First-principles data

[r2SCAN] monoclinic HfO2 in P2_1/c, Hf vacancy defect (v_{Hf}), net spin 1 μB at charge -1 and 0 μB at charge -2, in a metastable form at charge -2 (remark: one charge is never the lowest (negative U); one vibration describes it poorly; the host also self-traps holes; from an extrapolated curve; such barriers missed their lab check, and real ones can be far lower): classical capture barrier from the configuration-coordinate curves (hole capture at charge -2) = 0.01 eV, Marcus capture barrier (hole capture at charge -2) = 0.00 eV